Within PBE0@PBE, rhombohedral InAlO₃ (#167) (in the unit cell of YAlO₃) is found to have a calculated minimum direct band gap of 4.146 eV.
tetragonal NaCsTe (#129) was studied in r2SCAN (remark: without LO-TO splitting), where its highest-frequency Γ mode without LO–TO splitting equals 181 1/cm.
orthorhombic AgAuTe (#63) (uniaxial [001] strain of -3%) was studied in PBEsol, where its ΔE vs. the undeformed cell equals 1.681 meV atom⁻¹ and its uniaxial stress σ (positive in tension) equals -0.738 GPa.
Within RPBE, orthorhombic CdSbSnI (#59) is found to have a calculated band gap of 0.00 eV.
Within MACE-MPA-0 (machine-learned potential), orthorhombic BiTaO₂Se₂ (#65) is found to have a minimum optical phonon frequency ω_min at the Γ point (imaginary modes negative) of -48.76 1/cm.
PbTiO3 (Amm2) was studied in PBEsol, where its calculated band gap equals 1.93 eV.
Li3BiSe3 (R3c) was studied in PET-MAD-S 1.6+D3(BJ) (machine-learned potential), where its G_VRH equals 16.38 GPa, its E_VRH equals 40.68 GPa, its C11 equals 53.54 GPa, its C12 equals 21.71 GPa, its C13 equals 11.86 GPa and its C33 equals 42.46 GPa.
Within PBE, monoclinic GeSi₂N₄ (#9) (-2% (001) biaxial strain) is found to have a ΔE vs. the undeformed cell of 13.40 meV atom⁻¹ and a half-trace of the in-plane stress tensor (compression negative) of -10.44 GPa.
tetragonal MgSnSe₂ (#99) was studied in HSE06@PBE, where its calculated minimum direct band gap equals 1.250 eV.
A two-dimensional crystal of HfSSe was studied in PBE, where its conduction band minimum below the vacuum level equals 4.95 eV.
Within PW91, rhombohedral Zr₃O (#167) is found to have a density of states at the Fermi level of 0.400 states/eV per atom.
HgMgSe2 (P3m1) (at 1 GPa) was studied in LAK, where its mean atomic volume equals 28.4 A^3/atom.